## BaLa2Nb2O9 in I4/mmm, -0.5% uniaxial strain along [100]
DFT-r2SCAN results
mean electron effective mass: 0.45 m_e

## Cd4SnSiO8 in #10
mBJ results
mean electron effective mass: 0.29 m_e

## CB4Cl6O in #160
HSE06+D3 results
remark: doubtful: two programs disagree under rVV10
mean electron effective mass: 2.53 m_e

## TiSiO4 in #88, +3% [110] uniaxial strain
DFT-PBEsol results
remark: doubtful
mean electron effective mass: 3.58 m_e

## Au2ZnSiSe4 in Pmn21, -3% uniaxial strain along [001]
DFT-r2SCAN results
remark: doubtful
mean electron effective mass: 0.39 m_e

## XeC2O4F2 in C2/m, at 1.5 GPa
v2-sregTM results
mean electron effective mass: 2.10 m_e

## Ca2SF2 in P-3m1
DFT (LDA) results
mean electron effective mass: 0.67 m_e

## C18H22As2O4 in #2
r2SCAN+D3(BJ) results
mean electron effective mass: 2.92 m_e

## CS2 in #136, biaxial ε∥ = +1.5%, (001) plane
DFT (LDA) results
mean electron effective mass: 0.83 m_e

## Sr2BiSbO4BrCl in #6, P = 8 GPa
DFT-r2SCAN results
mean electron effective mass: 0.67 m_e

## Ba2SnTe3 in C2/c
optB86b-vdW results
remark: doubtful
mean electron effective mass: 0.29 m_e

## K2H2Te in #15
mBJ results
remark: doubtful
mean electron effective mass: 0.67 m_e

## Sc3Ga2Al2N7 in R3m
DFT-PBEsol results
mean electron effective mass: 0.38 m_e

## Pb5SnTe6 in #12
DFT-PBEsol results
remark: doubtful
mean electron effective mass: 0.11 m_e

## KGeBiI6 in P312
MS0 results
mean electron effective mass: 0.60 m_e

## Mg4WTe3O16 in #5, biaxial ε∥ = -2%, (001) plane
DFT-PBEsol results
mean electron effective mass: 0.50 m_e

## La2O3 in #62, biaxial ε∥ = +0.5%, (100) plane
DFT-r2SCAN results
mean electron effective mass: 0.83 m_e

## AgAl3P2Se2 in #115, using the AgAl3As2Se2 cell parameters
DFT-r2SCAN results
mean electron effective mass: 0.42 m_e

## In2SnF6 in #225
DFT-PBEsol results
mean electron effective mass: 0.56 m_e

## C4H21NO6 in #11
rVV10 results
remark: doubtful: the cell isn't fully relaxed
mean electron effective mass: 0.86 m_e

## Mg2PbZn2Te5 in #160
DFT-PBEsol results
mean electron effective mass: 0.71 m_e

## Cu3AgNb4O12 in P1, at 5 GPa
DFT-r2SCAN results
mean electron effective mass: 0.99 m_e

## LiAlSiGeO6 in #3, biaxial ε∥ = +1%, (010) plane
TASK results
mean electron effective mass: 0.61 m_e

## C16H10HgN4O2 in #2, P = 4 GPa
HSE06+D3(BJ) results
mean electron effective mass: 0.60 m_e

## CaHfPb2O6 in P4mm
SCAN results
mean electron effective mass: 0.28 m_e

## Pb3Sc4O9 in #146
HLE16 results
mean electron effective mass: 0.70 m_e

## CuCd2InS4 in #8
N12 results
remark: doubtful: the gap is so narrow that the bands may be inverted
mean electron effective mass: 0.10 m_e

## C2N2Te3 in #62
DFT (LDA) results
mean electron effective mass: 0.55 m_e

## C4Cl4S3 in P-1
HSE06+D3(BJ) results
mean electron effective mass: 1.46 m_e

## Sc2InAl2N5 in #2
N12 results
mean electron effective mass: 0.65 m_e

## MgAt2 in I-42d
mTASK results
mean electron effective mass: 0.36 m_e

## C2H4O2SSe in #7, P = 3 GPa
TM results
mean electron effective mass: 0.88 m_e